rev-vdW-DF2 run on Al(CH3)2 adsorbed on Al-terminated Al3Ta(110) finished: nearest-neighbour Al_ads–Ta_surf distance = 2.86 Å, shortest Al_ads–Al_surf distance = 3.03 Å, r(Al–C) within the adsorbate = 2.00 Å, r(C–H) within the adsorbate = 1.10 Å